Computed values

1. α-magnesium hydride (P4$_2$/mnm, tetragonal), at 8 GPa: r2SCAN electron effective mass 0.56 m0